Simulation summary

* the gas-phase oxidative addition Ru(cod)(CO)2 + SiH2Cl2 → Ru(SiH2Cl)(cod)Cl(CO)2, cod: 1,5-cyclooctadiene: ωB97X-D3(BJ) Hirshfeld atomic charge q(Ru) in the product 0.26 e
* RuCl2(CO)2 + CH3OH → RuH(CH3O)Cl2(CO)2 (gas phase, oxidative addition): ωB97X-D3(BJ) Hirshfeld atomic charge q(Ru) in the product 0.45 e